Calculated properties

- clean (111) surface of iridium, surface Ir atom (bonded to 9 Ir, and to 2 C of the adsorbate; 0.1 Å above the adsorbate-free surface's top heavy atom) beside intact adsorbed RuCp2, adsorbed at a surface density of 0.98 × 10¹⁴ per cm²: r²SCAN ΔSCF on r²SCAN+rVV10 geometries (remark: its lab check passed, but had no case like this; partly dissociated, with a bond stretched by over 18%; at best metastable, as a reacted form is lower) Ir 4f7/2 binding energy (referenced to the Fermi level, calibrated to one measured line) 60.66 eV, ΔBE(Ir 4f7/2) vs. the substrate peak -0.15 eV, initial-state component of the Ir 4f7/2 binding energy shift with respect to the substrate line -0.35 eV, Ir 4f7/2 final-state shift vs. the substrate line 0.20 eV